DFT results

compound, case, method, remark, result
surface reaction Mo(CO)6* → Mo(CO)5* + CO* over Si-terminated tetragonal MoSi2(112) pre-covered by 3.6 adsorbed N(CH3)2 per square nanometre, surface cell area 1.65 nm², RPBE//rev-vdW-DF2, -, ETS relative to the gas-phase reactant 4.62 eV
(CH3)3CNH2* → CH3C(CH2)(CH3)NH2* + H* on Ir(111) precovered with 6.8 Cl/nm², surface cell area 1.03 nm², RPBE//rev-vdW-DF2, any barrier to entering the layer is left out, ETS relative to the gas-phase reactant 1.13 eV
conversion of adsorbed CH3OH to adsorbed CH3O plus adsorbed hydrogen on Ru(0001) covered beforehand by 1.3 hfac per nm², "1.59 nm² cell, hfac: hexafluoroacetylacetonate", r2SCAN+rVV10//rev-vdW-DF2, "the same calculation in rev-vdW-DF2 missed its lab check on clean surfaces' barriers; the barrier may be too high, as the path starts above the reactants' lowest state; any barrier to entering the layer is left out", ETS relative to the gas-phase reactant -0.06 eV
on-surface decomposition of Mo(N(CH3)2)4* to Mo(N(CH3)2)3* and N(CH3)2* on Mo(110) with an Si coverage of 11.4 per nm², surface cell area 1.75 nm², r2SCAN+rVV10//rev-vdW-DF2, the same calculation in rev-vdW-DF2 missed its lab check on clean surfaces' barriers; the surface itself rearranges; DFT didn't follow the whole path, ETS relative to the gas-phase reactant -1.46 eV
reaction RhCl(CO)2* → RhCl(CO)* + CO* on Si-terminated MnP-type RhSi(011) (axes b < a < c) precovered with 12.6 H per nm², surface cell area 1.58 nm², RPBE//rev-vdW-DF2, "the barrier may be too high, as the path starts above the reactants' lowest state; the saddle has no imaginary mode on a rigid slab; the layer rearranges into a higher form than its reference, and a lower one may exist", "ETS relative to the gas-phase reactant 0.34 eV; transition-state energy relative to that on the clean surface, both referenced to the gas phase 2.21 eV"
the reaction SiH3CH3* → CH3* + SiH3* on Ru/Si-terminated CsCl-type RuSi(110) precovered with 13.4 O per nm², 0.97 nm² cell, rev-vdW-DF2, "this method missed its lab check on clean surfaces' barriers; the layer has a lower arrangement that the search missed; the surface itself rearranges; counts from the reactant's rearranged layer; the top may be too high, as its layer is in a higher form than the reactant's; may include a further rebuilding of the surface", ETS relative to the gas-phase reactant 3.56 eV
reaction AlH3(N(CH3)3)* → AlH3* + N(CH3)3* on Al/Ir-terminated IrAl(110) precovered with 3.9 Al per nm², surface cell area 1.02 nm², optB88-vdW//rev-vdW-DF2, "the same calculation in rev-vdW-DF2 missed its lab check on clean surfaces' barriers; the barrier may be far too high, as the path may not begin at the reactant's lowest pose; only an estimate, as no saddle converged", "ETS relative to the gas-phase reactant -1.14 eV; transition-state energy relative to that on the clean surface, both referenced to the gas phase 1.47 eV"
the reaction Ni(dmap)2* → Ni(dmap)* + dmap* on Ni/Si-terminated NiSi(111) precovered with 3.9 CH3 per nm², "1.54 nm² cell, dmap: 1-dimethylamino-2-propoxide", RPBE//rev-vdW-DF2, "the barrier may be far too high, as the path may not begin at the reactant's lowest pose; the saddle has no imaginary mode on a rigid slab; the layer rearranges into a higher form than its reference, and a lower one may exist; DFT didn't follow the whole path", ETS relative to the gas-phase reactant 2.10 eV
Si3H8* dissociation into SiH3SiHSiH3* and H* on Si-terminated TaSi2(10-12) with 7.9 preadsorbed Br atoms per nm², surface cell area 1.53 nm², r2SCAN+rVV10//rev-vdW-DF2, "the same calculation in rev-vdW-DF2 missed its lab check on clean surfaces' barriers; the layer has a lower arrangement that the search missed; the surface itself rearranges; the layer rearranges into a higher form than its reference, and a lower one may exist; may include a further rebuilding of the surface; only an estimate, as no saddle converged", ETS relative to the gas-phase reactant 1.38 eV
dissociation of SiBr2* into SiBr* and Br* on the Si-terminated NbSi2(10-12) surface precovered with 15.6 Si atoms/nm², surface cell area 1.53 nm², r2SCAN+rVV10//rev-vdW-DF2, the same calculation in rev-vdW-DF2 missed its lab check on clean surfaces' barriers; the layer has a lower arrangement that the search missed; the surface itself rearranges; the layer is metastable, "ETS relative to the gas-phase reactant -2.49 eV; transition-state energy relative to that on the clean surface, both referenced to the gas phase -0.21 eV"
surface reaction Rh(CH2CHCH2)3_ads → Rh(CH2CHCH2)2_ads + CH2CHCH2_ads over Rh(100), -, r2SCAN+rVV10//rev-vdW-DF2, the same calculation in rev-vdW-DF2 missed its lab check; the path may not begin at the reactant's pose; it probably has a faster way to split; the saddle is mainly another motion than the bond's breaking; the top lies below the separated reactants or products, ETS relative to the gas-phase reactant -5.08 eV
reaction Al(N(CH3)2)3* → Al(N(CH3)2)2* + N(CH3)2* on Al-terminated RuAl(100) precovered with 1.9 acac per nm², "1.61 nm² cell, acac: acetylacetonate", RPBE//rev-vdW-DF2, "the barrier may be far too high, as the path may not begin at the reactant's lowest pose; the layer rearranges into a higher form than its reference, and a lower one may exist", "ETS relative to the gas-phase reactant 1.01 eV; transition-state energy relative to that on the clean surface, both referenced to the gas phase 1.52 eV"
reaction SiHCl3* → SiHCl2* + Cl* on Si-terminated CoSi2(111) precovered with 3.4 acac per nm², "1.49 nm² cell, acac: acetylacetonate", r2SCAN+rVV10//rev-vdW-DF2, "the same calculation in rev-vdW-DF2 missed its lab check on clean surfaces' barriers; the layer has a lower arrangement that the search missed; the barrier may be too high, as the path starts above the reactants' lowest state; counts from the reactant's rearranged layer; the top may be too high, as its layer is in a higher form than the reactant's; the barrier may be too low, as DFT didn't follow the whole path", ETS relative to the gas-phase reactant 1.83 eV
reaction Ti(N(CH3)2)2Cl2* → Ti(N(CH3)2)Cl2* + N(CH3)2* on Si-terminated C49-TiSi2(021) (axes a < c < b), -, RPBE//rev-vdW-DF2, -, ETS relative to the gas-phase reactant 0.73 eV
SiCl3N(CH3)2* → N(CH3)2* + SiCl3* step on the Si-terminated ZrSi2(021) slab (bulk axes ordered c < a < b), -, RPBE//rev-vdW-DF2, "a lower path, on which other bonds change too, may exist; only an estimate, as no saddle converged", ETS relative to the gas-phase reactant 2.14 eV
dissociation of TiI4* into TiI3* and I* on the Al-terminated Al3Ti(110) surface precovered with 17.1 Al atoms/nm², surface cell area 1.4 nm², optB88-vdW//rev-vdW-DF2, the same calculation in rev-vdW-DF2 missed its lab check on clean surfaces' barriers; the saddle has no imaginary mode on a rigid slab, "ETS relative to the gas-phase reactant -1.74 eV; transition-state energy relative to that on the clean surface, both referenced to the gas phase 0.59 eV"